DFT results

Q: What does r2SCAN+rVV10 give for Ba2CeSnS6 (P21/c)?
A: The calculated band gap is 1.23 eV.

Q: What does r2SCAN+U give for CaMo3O(PO4)3 (P2_1/m, monoclinic)?
A: The electrons per atom (filled shells, Mo 4d) is 4.0, the band centre from the valence band top (filled shells, Mo 4d) is -3.41 eV, the electrons per atom (filled shells, P 3p) is 1.0, the band centre from the valence band top (filled shells, P 3p) is -7.47 eV, the electrons per atom (filled shells, O 2p) is 5.0 and the band centre from the valence band top (filled shells, O 2p) is -5.18 eV.

Task: estimate the r2SCAN+rVV10 result for Eu2AsBr (R-3m, rhombohedral).
Answer: magnetic moment 3.50 μB per atom

Q: What does r2SCAN+rVV10 give for Ba2TaO4 (I4/mmm, tetragonal) (remark: metallic, and in good metals electrons carry most of the heat)?
A: The electronic thermal conductivity by Wiedemann Franz at 300 K (r2SCAN) is 21 W/(m K), the bulk over shear modulus is 1.95, the longitudinal sound speed is 3.37 km/s, the transverse sound speed is 1.86 km/s, the mean sound speed is 2.07 km/s, the Debye temperature is 222 K and the minimum lattice thermal conductivity is 0.51 W/(m K).

Q: What does r²SCAN give for SrAu3Ge (P4/nmm, tetragonal)?
A: The reflectance (450 nm) is 53 %, the reflectance (550 nm) is 60 %, the reflectance (633 nm) is 61 % and the reflectance (650 nm) is 61 %.

Q: What does r²SCAN give for MgHf2MnIr2Al2 (P-4m2)?
A: The electrons per atom (filled shells, Hf 5d) is 3.4, the band centre from the Fermi level (filled shells, Hf 5d) is -3.00 eV, the electrons per atom (filled shells, Mn 3d) is 5.6, the band centre from the Fermi level (filled shells, Mn 3d) is -3.34 eV, the electrons per atom (filled shells, Ir 5d) is 8.0 and the band centre from the Fermi level (filled shells, Ir 5d) is -3.49 eV.

Task: estimate the r²SCAN result for LaIr3AuB (P6/mmm, hexagonal).
Answer: states at the Fermi level 0.63 per eV per atom

Q: What does r2SCAN+rVV10 give for Rb2Zn2AsP (P-6m2)?
A: The electron density of states mass is 0.15 m_e, the effective density of conduction states at 300 K is 1.4e+18 per cm³, the distance to the next conduction band is 0.72 eV, the hole mass is 0.44 m_e, the hole density of states mass is 1.5 m_e and the effective density of valence states at 300 K is 4.8e+19 per cm³.

Q: What does r²SCAN give for ZrPd5Sn (P4/mmm)?
A: The mean Bader basin volume (Zr) is 12.4 Å³, the mean Bader basin volume (Pd) is 18.2 Å³ and the mean Bader basin volume (Sn) is 18.0 Å³.

Task: estimate the r²SCAN result for Zr2Co3Pt (R-3m).
Answer: permittivity at 633 nm (ε1) -3.0 and permittivity at 633 nm (ε2) 27

Task: estimate the r2SCAN shifted to the HSE06 gap + SOC result for Bi2PoO4Se (P4/mmm).
Answer: refractive index at 589 nm (across c) 4.17 and refractive index at 589 nm (along c) 3.80

Q: What does r2SCAN+U give for Mn3SiO4F2 (Pnma)?
A: The bulk modulus is 117 GPa.

Task: estimate the HSE result for In2VF4 (I4/mmm, tetragonal).
Answer: sizes of the largest moments within atomic spheres (V) 2.25 μB

Q: What does r²SCAN give for PdCrIrO6 (P-31c, trigonal)?
A: The mean Bader charge (Pd) is 1.46 e, the mean Bader charge (Cr) is 2.00 e, the mean Bader charge (Ir) is 2.03 e and the mean Bader charge (O) is -0.91 e.

Q: What does r²SCAN give for CaNi2Al (Pmmn, orthorhombic)?
A: The width of hyperbolic range is 0.00 eV and the mean interband ε2 from 800 to 2500 nm is 29.

Task: estimate the r2SCAN+rVV10 result for C16H18N4Na2O12V2 (P-1, triclinic).
Answer: distance to the next valence band 0.10 eV